Computed values

Fr2WBr6 (Fm-3m) / PET-MAD-S 1.6 (machine-learned potential) / lowest Γ-point phonon frequency excluding acoustic modes (imaginary reported as negative): -83.89 cm-1